DFT results

Compound; Space group; Case; Method; Remark; Result
ZnAu2Al; P4/mmm; -; HSE06; -; ΔHf -0.29 eV/atom
L12 Mn3Ge; -; -; r2SCAN+rVV10; -; average volume per atom 13.4 Å³ per atom
MgSc3Cu2; P4/mmm; -; OFR2; -; average volume per atom 18.8 Å³ per atom
SrGeN2; I-42d; -; PET-OMat-S+D3(BJ) (machine-learned potential); -; average volume per atom 14.3 Å³ per atom
W2N; Pmmn; -; SevenNet-0 (machine-learned potential); -; highest Γ-point phonon frequency of the simulation cell 595.3 cm⁻¹
WV2S2Se4; Cm; -; HSE06+D3(BJ); -; ΔHf -0.86 eV/atom
LiAgGa2S4; I-42m; -; PBEsol; -; average volume per atom 20.2 Å³ per atom
CdHg4SSe4; I-4m2; -; PET-OMAD-S (machine-learned potential); -; "elastic stiffness c44 21.09 GPa; ν (Hill average) 0.377; longitudinal wave speed cL in a polycrystal 3.059 km/s; S-wave velocity of the polycrystalline material 1.359 km/s; Debye characteristic temperature from elastic data 150.4 K"
B4AsSb3; I-42m; -; r2SCAN; -; average volume per atom 16.8 Å³ per atom
Sn4SSe3; R-3m; -; r2SCAN; without LO-TO splitting; highest phonon wavenumber at q = 0 (without LO–TO splitting) 202 cm⁻¹
TaW5Rh2; P-4m2; -; MACE-MPA-0 (machine-learned potential); -; incompressibility 318 GPa
SrMg2PAs; I4mm; -; PET-OMAD-S (machine-learned potential); -; average volume per atom 22.9 Å³ per atom
Mo4AlSiN2; P-6m2; -; r2SCAN+rVV10; doubtful: it includes the strain energy of another functional's geometry; ΔHf -0.26 eV/atom
BaPbF4; P4/mmm; -; PBEsol; -; Debye characteristic temperature from elastic data 249.2 K
Cu3SbTe4; I-42m; -; PBEsol; without LO-TO splitting; highest phonon wavenumber at q = 0 (without LO–TO splitting) 187 cm⁻¹
Co4AlSi3; Im-3m; -; HSE06; -; magnetic moment 0.42 μB per atom
LiTaN2; I-42d; -; vdW-DF-C09; -; average volume per atom 13.0 Å³ per atom
Sn3VS7Te; P3m1; at the lattice parameters of Sn3ZrS7Te; LDA; -; magnetic moment 0.10 μB per atom
MgZnSeS; P1; -; PET-MAD-S 1.6 (machine-learned potential); without LO-TO splitting; highest phonon wavenumber at q = 0 (without LO–TO splitting) 351 cm⁻¹
CdZn3Se3Te; P3m1; -; optPBE-vdW; -; average volume per atom 26.9 Å³ per atom
Sb2SSeTe; P21/m; ε_biax = +3% in the (010) plane; MACE-MPA-0+D3(BJ) (machine-learned potential); -; wavenumber of the lowest-lying optical phonon at the Brillouin zone centre (negative if imaginary) 49.89 cm⁻¹
Sc3Y2GaN6; P3m1; -; HISS; -; calculated E_gap 2.82 eV
YScAl2N4; C2/m; ε_biax = +2.4% in the (010) plane; mBEEF; -; calculated E_gap 1.39 eV
NaGaGeBrCl5; P1; -; PBEsol; -; "theoretical density 3.073 g/cc; mean distance to the closest neighbouring atom 2.463 Å; lattice parameter along the a axis 6.147 Å; b 6.516 Å; c-axis length 6.559 Å; ⟨d⟩ from the Na site to its 7 NNs 3.073 Å"
HgBe4Se4Te; Imm2; -; PBEsol; -; calculated minimum direct energy gap 1.435 eV
FeRuAl4; Cmmm; -; PBEsol; doubtful: it relaxed to a cell whose proportions differ from the given one's by over 8%; "D(E) averaged from about 0.4 eV below to about 0.4 eV above EF 0.314 states/eV per atom; enthalpy of mixing ΔH_mix from the I4/mmm end members RuAl2 and FeAl2 18.96 meV per atom"
AgCu; Pm-3m; at the lattice parameters of PdCu; HSE06; -; "D(E) averaged from about 0.2 eV below to about 0.2 eV above EF 0.256 states/eV per atom; mean Fermi speed 12.08 10⁵ m/s"
ZnPt5; C2/m; -; AM05; doubtful: it includes the strain energy of another functional's geometry; ΔHf -0.18 eV/atom
HgInAsSe; R3m; -; r2SCAN; -; ΔHf -0.34 eV/atom
Fr2KScBr2Cl4; I4/mmm; -; PBE0; -; calculated E_gap 5.96 eV
Ag2AlSn; P4/mmm; -; PBEsol; -; average volume per atom 18.6 Å³ per atom
Al4CO4; Cmc21; uniaxial strain ∥ [001]: +0.75%; DD-RSH-CAM; -; calculated E_gap 6.66 eV